DFT results

Within DFT-HSE06, H_O in monoclinic ZrO₂ (P2₁/c) (on the 4e site with 3 Zr + 1 O neighbours at a mean 2.21 Å) is found to have a distance from the H atom to its nearest neighbour, Zr (charge +1) of 2.13 Å, a displacement of the H atom from the lattice site (charge +1) of 0.06 Å, a distance from the H atom to its nearest neighbour, Zr (charge 0) of 2.11 Å, a displacement of the H atom from the lattice site (charge 0) of 0.09 Å, a distance from the H atom to its nearest neighbour, Zr (charge -1) of 2.05 Å and a displacement of the H atom from the lattice site (charge -1) of 0.31 Å.